Within r²SCAN+U+rVV10, FeAuBrCl3 (P1) is found to have an electron DOS effective mass of 15 m_0, an effective density of states for electrons at T = 300 K of 1.5e+21 per cm³, a gap to the next-higher conduction band in the same spin channel of 0.19 eV, a hole mass of 2.8 m_0, a hole DOS effective mass of 2.6 m_0 and an effective density of states for holes at T = 300 K of 1e+20 per cm³.
Within r²SCAN, As1 C3 Ti4 (P6₃/mmc, hexagonal) is found to have an average volume per atom of 11.7 A^3/atom.
As2 Ba1 Pd1 Pt1 (I4/mmm, tetragonal) was studied in r²SCAN, where its interband imaginary permittivity ε″ at 3 eV equals 8.7 and its interband imaginary permittivity ε″ at 5 eV equals 7.2.
Ti4MoTe4 (I4/m) was studied in r²SCAN, where its slope of ln(magnetic moment) vs. ln(volume) equals 1.91 and its B equals 42.9 GPa.
Ga1 Pt5 Sc6 (P2/m, monoclinic) was studied in r²SCAN, where its average QTAIM atomic volume of Sc equals 10.4 Å³, its average QTAIM atomic volume of Pt equals 26.6 Å³ and its average QTAIM atomic volume of Ga equals 20.2 Å³.
CoCuZnGa (P4mm) was studied in r²SCAN (remark: With all its spins parallel, the crystal lies 20 meV per spin above this order in r2SCAN, which is far less than in the model. So its spins don't follow the model, and none of these values can be relied on), where its mean Co spin magnetic moment including the spin polarization it induces equals 1.01 μ_B.
Cu2 Pd1 Zn1 (I4̄m2, tetragonal) was studied in r²SCAN, where its average volume per atom equals 12.8 A^3/atom.
Within r²SCAN, ScMgAgGa (F-43m) is found to have a lightness in the CIE L*a*b* color space of 74, an a* value of 4, a b* coordinate in CIELAB colour space of 1 and a C* value in CIELAB color space of 4.
Within r²SCAN, Ni1 Ru4 Sc5 (P4/mmm, tetragonal) is found to have a lightness in the CIE L*a*b* color space of 69, an a* value of -4, a b* coordinate in CIELAB colour space of 0.00 and a C* value in CIELAB color space of 4.
Al1 Mg4 Rh2 Si1 (P6̄m2, hexagonal) was studied in r²SCAN, where its average QTAIM atomic volume of Mg equals 6.6 Å³, its average QTAIM atomic volume of Rh equals 38.9 Å³, its average QTAIM atomic volume of Al equals 11.5 Å³ and its average QTAIM atomic volume of Si equals 21.4 Å³.
CuPt2S4 (P2/m) was studied in r²SCAN, where its C46 equals -0.8 GPa.
Cs1 F12 In3 Tl2 (R3̄m, rhombohedral) was studied in r²SCAN, where its mean atoms-in-molecules (AIM) charge on Cs equals 0.93 e, its mean atoms-in-molecules (AIM) charge on Tl equals 0.89 e, its mean atoms-in-molecules (AIM) charge on In equals 2.21 e and its mean atoms-in-molecules (AIM) charge on F equals -0.78 e.
Within r²SCAN+U, Mo1 O6 Sr1 V1 (P1, triclinic) is found to have a ratio of bulk to shear moduli (K/G) of 2.27, a longitudinal speed of sound of 5.82 km/s, a vt of 3.07 km/s, an average acoustic velocity of 3.43 km/s, a θ_Debye of 428 K and a minimum lattice thermal conductivity κ_min of 1.2 W/mK.
Y6TiBi2 (P-62m) was studied in r²SCAN+rVV10, where its electric field gradient Vzz at Ti equals 2.46 ×10²¹ V/m², its asymmetry parameter of the electric field gradient at Ti equals 0.00, its magnitude of e²qQ/h at the Ti site equals 14.7 MHz, its frequency of the uppermost Ti NQR line equals 3.15 MHz, its electric field gradient Vzz at Bi equals 1.72 ×10²¹ V/m² and its asymmetry parameter of the electric field gradient at Bi equals 0.00.
C₁₇H₁₄Cl₂N₂O₂ (P1̄, triclinic) was studied in r²SCAN+rVV10, where its 2p-projected electron count per N site in the occupied bands equals 3.4, its centre of gravity of the occupied N 2p states with respect to the top of the valence band equals -5.56 eV, its 3p-projected electron count per Cl site in the occupied bands equals 5.1 and its centre of gravity of the occupied Cl 3p states with respect to the top of the valence band equals -4.00 eV.
Within r²SCAN, Ir3 Sc2 Si4 (Cmce, orthorhombic) is found to have an electric field gradient Vzz at Sc of -2.95 ×10²¹ V/m², an asymmetry parameter of the electric field gradient at Sc of 0.56, a magnitude of e²qQ/h at the Sc site of 15.7 MHz and a frequency of the uppermost Sc NQR line of 3.25 MHz.